Calculations on LuAu2In2 intermetallic in I4/mmm, tetragonal with r²SCAN yield a calculated energy gap of 0.00 eV.
Calculations on TiTaMnNi intermetallic in F-43m, cubic with r2SCAN+SOC yield an atomic volume of 13.7 Å³ per atom.